monoclinic HfO2 (space group P21/c), Ta on Hf's site next to Zr on Hf's site, charge 0, spin 1/2, about C1 symmetry, nucleus: Hf with 7 O at 2.04 to 2.25 Å, 3.44 Å from the atom with the most spin | HSE06 (remark: hardly checked against measurements for such a metal; the isotropic part lacks core polarization) | ¹⁷⁷Hf principal hyperfine coupling constant (smallest in magnitude): 6.57 MHz | ¹⁷⁷Hf principal hyperfine coupling constant (middle by magnitude): 6.74 MHz | hafnium-177 hyperfine interaction tensor eigenvalue farthest from zero: 7.41 MHz